DFT results

crystal  symmetry  case  functional  result  lab value
CaMoO4  #88  -  LDA  lattice parameter a 5.135 Å; unit cell dimension c 11.06 Å; ρ 4.555 g cm⁻³; mean nearest-neighbour (NN) spacing 1.872 Å; minimum nearest-neighbour distance 1.771 Å  a = 5.226, c = 11.43 Å (scheelite, 298 K, X-ray diffraction), density = 4.255 g/cm³ (single crystal, 298 K)
MoS2Se2Ti  #156  -  rVV10  lattice parameter a 3.363 Å; unit cell dimension c 12.57 Å  -
HfO9Sr3Ti2  #164  -  r²SCAN  lattice parameter a 5.620 Å; unit cell dimension c 6.897 Å  -
ordered Cd0.5Hg0.5S  #115  Cd-site Zn (ZnCd), 1 in 8  r²SCAN  lattice parameter a 4.161 Å; unit cell dimension c 5.860 Å; mean dopant-site bond length (CN = 4) 2.356 Å; volume change per atom -1.716 %  -
delta-MoN  #186  N-site S (SN) (site 2 of 2), 1 in 16  GGA-PBE  lattice parameter a 5.791 Å; unit cell dimension c 5.721 Å; mean dopant-site bond length (CN = 6) 2.369 Å; volume change per atom 2.760 %  -
GeSiSn  #12  -  GGA-PBEsol  lattice parameter a 13.69 Å; b 4.170 Å; unit cell dimension c 5.884 Å; ρ 4.794 g cm⁻³; mean nearest-neighbour (NN) spacing 2.444 Å; β (conventional cell) 115.2 deg  -
NbPb2  #180  Nb-site Mo (MoNb), 16.7% Mo  r²SCAN  lattice parameter a 5.605 Å; unit cell dimension c 7.604 Å; mean dopant-site bond length (CN = 10) 3.126 Å; volume change per atom -0.721 %  -
ordered HfS0.5Se1.5  #164  -  r2SCAN+D3(BJ)  lattice parameter a 7.423 Å; unit cell dimension c 6.146 Å; ρ 7.090 g cm⁻³; mean nearest-neighbour (NN) spacing 2.610 Å; average interlayer spacing 6.146 Å  -
BaMgMnO3  #5  -  GGA-PBE  lattice parameter a 5.580 Å; b 10.85 Å; unit cell dimension c 3.574 Å  -
O2Ti  #227  O-site Cl (ClO), 1 in 16  GGA-PBEsol  lattice parameter a 8.260 Å; mean dopant-site bond length (CN = 2) 2.366 Å; volume change per atom -3.010 %  -
AlGa2In2P5  #8  P-site Se (SeP) (next to 1 Al and 3 Ga), 1 in 15  r²SCAN  lattice parameter a 13.20 Å; b 4.025 Å; unit cell dimension c 9.774 Å; mean dopant-site bond length (CN = 4) 2.566 Å; volume change per atom 1.324 %  -
Al2As5Ga2In  #160  As-site Ge (GeAs) (next to 4 Al), 1 in 20  GGA-PBEsol  lattice parameter a 4.059 Å; unit cell dimension c 50.08 Å; mean dopant-site bond length (CN = 4) 2.447 Å; volume change per atom 0.106 %  -
Hf3N4O6Zr3  #8  -  GGA-PBE  lattice parameter a 10.55 Å; b 4.066 Å; unit cell dimension c 10.64 Å; β (conventional cell) 90.18 deg  -
perovskite F3MnRb  -  Mn-site Fe (FeMn), 1 in 8  GGA-PBEsol  lattice parameter a 4.214 Å; mean dopant-site bond length (CN = 6) 2.085 Å; volume change per atom -0.696 %  -
orthorhombic BaO3Ti  -  Ba-site Sr (SrBa), 1 in 6  GGA-PBEsol  lattice parameter a 3.951 Å; b 5.651 Å; unit cell dimension c 5.672 Å; mean dopant-site bond length (CN = 12) 2.793 Å; volume change per atom -1.409 %  -
CuAl6  C2/m  -  GGA-PBE  lattice parameter a 8.947 Å; b 4.000 Å; unit cell dimension c 6.211 Å; ρ 3.397 g cm⁻³; mean nearest-neighbour (NN) spacing 2.757 Å; β (conventional cell) 97.44 deg  -
N3NbTa2  #143  Nb-site Sb (SbNb) (3-fold site), 1 in 6  r²SCAN  lattice parameter a 5.247 Å; unit cell dimension c 5.797 Å; mean dopant-site bond length (CN = 3) 2.201 Å; volume change per atom 1.097 %  -
ordered Ge0.25Si0.75O2  #10  -  GGA-PBE  lattice parameter a 4.293 Å; b 2.744 Å; unit cell dimension c 8.612 Å  -
BiNaTe2  #166  Bi-site Pb (PbBi), 1 in 7  GGA-PBE  lattice parameter a 4.500 Å; unit cell dimension c 23.01 Å; mean dopant-site bond length (CN = 6) 3.240 Å; volume change per atom -0.017 %  -
NaCl-type AsLa  -  -  GGA-PBEsol  lattice parameter a 6.110 Å; ρ 6.226 g cm⁻³; mean nearest-neighbour (NN) spacing 3.055 Å; minimum nearest-neighbour distance 3.055 Å  a = 6.13 Å (NaCl type (B1))
ClNZr  -  Cl-site Se (SeCl) in a sheet, 1 in 8  GGA-PBEsol  lattice parameter a 3.519 Å; b 4.108 Å; thickness between the outermost atoms 5.821 Å; mean dopant-site bond length (CN = 2) 2.747 Å; change in the in-plane area per atom 0.163 %  -
ordered Ga0.5Al0.5N  -  slab cut parallel to the (110) plane, about 10 Å thick ({100} on the underlying cubic axes)  GGA-PBEsol  lattice parameter a 4.141 Å; b 4.145 Å; mean nearest-neighbour (NN) spacing 2.047 Å; thickness between the outermost atoms 8.427 Å  -
CoMoTi  #46  -  GGA-PBEsol  lattice parameter a 4.798 Å; b 5.841 Å; unit cell dimension c 5.875 Å  -
ordered Al0.2Sc0.8N  #166  -  r²SCAN  lattice parameter a 3.125 Å; unit cell dimension c 38.14 Å  -